When an F atom (bonded to 2 Hf of the surface) of reacted WF6 (split into F5H2NW (with NH2 from the slab, on Hf and O) and F (on Hf)) on aminated (001)-oriented monoclinic HfO₂ with surface densities of 3.8 nm⁻² for bridging NH₂ and 3.8 nm⁻² for bridging OH (adsorbate coverage of 0.95 per nm²) is calculated with r2SCAN+rVV10 (remark: the surface is metastable, as it has a lower form; other products may be lower), the smallest r(F–Hf) to a substrate atom is 2.08 Å, the maximum bond length r_max(F–Hf_surf) is 2.13 Å and the Δz above the uppermost heavy atom of the adsorbate-free surface is -0.3 Å.